At the ωB97M-V//ωB97X-D3(BJ) level, the appearance of Br⁺ from gaseous HfClBr2 under electron impact (co-products: HfClBr + 2 e⁻) (remark: not checked against measurements; spin-contaminated) shows a 0 K thermochemical limit for the reaction of 15.98 eV. At the r²SCAN-D4//ωB97X-D3(BJ) level, the gas-phase dissociative electron attachment e⁻ + GaMe3(NCMe) → GaMe2(NCMe)⁻ (as loosely held pieces) + CH3 (NCMe: acetonitrile) (remark: not checked against measurements) shows a 0 K thermochemical limit for the reaction of 2.10 eV. According to B2GP-PLYP-D3(BJ)//ωB97X-D3(BJ), the dissociation of an isolated InHBr molecule into InH and Br⁻ upon capture of a free electron (remark: not checked against measurements) has a 0 K thermochemical limit for the reaction of -1.04 eV. At the r²SCAN-D4//ωB97X-D3(BJ) level, the dissociative (e,2e) reaction of gas-phase SO leading to O⁺ and atomic S (remark: not checked against measurements) shows a 0 K thermochemical limit for the reaction of 19.33 eV. At the CCSD(T)//ωB97X-D3(BJ) level, Ni(allyl)(g) + e⁻ → Ni(g) + allyl⁻(g) (remark: not checked against measurements) shows a 0 K thermochemical limit for the reaction of 1.84 eV. According to PBE0-D3(BJ)//ωB97X-D3(BJ), the gas-phase dissociative electron attachment e⁻ + GeH3(NH2) → GeH2(NH2)⁻ + H (remark: not checked against measurements) has a 0 K thermochemical limit for the reaction of 1.98 eV. According to ωB97M-V//ωB97X-D3(BJ), the gas-phase dissociative ionization e⁻ + Ru(C2Me2)(CO)4 → Ru(CO)4⁺ + MeC≡CMe + 2 e⁻ (C2Me2: 2-butyne) (remark: not checked against measurements; far from the other functionals) has a 0 K thermochemical limit for the reaction of 8.23 eV. According to ωB97M-V//ωB97X-D3(BJ), the gas-phase electron-impact dissociative ionization e + Ta(NH2)5 → Ta(NH2)4⁺ + NH2 + 2e (remark: not checked against measurements) has a 0 K thermochemical limit for the reaction of 8.57 eV. At the r²SCAN-D4//ωB97X-D3(BJ) level, the gas-phase dissociative ionization e⁻ + Pd(hfac)2 → Pd(hfac) + hfac⁺ (rearranged) + 2 e⁻ (hfac: hexafluoroacetylacetonato) (remark: not checked against measurements) shows a 0 K thermochemical limit for the reaction of 13.95 eV. At the r²SCAN-D4//ωB97X-D3(BJ) level, the gas-phase ion-pair formation e⁻ + CoCp(C2H4)2 → CoCp(C2H4)⁻ + C2H4⁺ + e⁻ (remark: not checked against measurements; the double hybrid and the other functionals disagree) shows a 0 K thermochemical limit for the reaction of 10.50 eV. According to PBE0-D3(BJ)//ωB97X-D3(BJ), the gas-phase dissociative ionization e⁻ + GaClBr → GaCl⁺ + Br + 2 e⁻ (remark: not checked against measurements) has a 0 K thermochemical limit for the reaction of 11.42 eV. At the r²SCAN-D4//ωB97X-D3(BJ) level, the gas-phase dissociative electron attachment e⁻ + SiF3(NEt2) → SiF2(NEt2)⁻ + F (remark: not checked against measurements) shows a 0 K thermochemical limit for the reaction of 5.24 eV. At the PBE0-D3(BJ)//ωB97X-D3(BJ) level, the gas-phase dissociative ionization e⁻ + NbFCl2 → NbFCl + Cl⁺ + 2 e⁻ (remark: not checked against measurements) shows a 0 K thermochemical limit for the reaction of 17.37 eV. At the PBE0-D3(BJ)//ωB97X-D3(BJ) level, the appearance of Cl⁺ from gaseous CHF2Cl under electron impact (co-products: CHF2 + 2 e⁻) shows a 0 K thermochemical limit for the reaction of 16.58 eV. At the r²SCAN-D4//ωB97X-D3(BJ) level, formation of a rearranged SnOCl⁺ ion via e⁻ + SnOCl2 → SnOCl⁺ + Cl + 2e⁻ in the gas phase (remark: not checked against measurements) shows a 0 K thermochemical limit for the reaction of 11.70 eV. At the ωB97M-V//ωB97X-D3(BJ) level, the gas-phase electron-impact dissociative ionization e + IrH(CO) → IrH⁺ + CO + 2e (remark: not checked against measurements; includes a large, rough spin-orbit shift) shows a 0 K thermochemical limit for the reaction of 10.90 eV.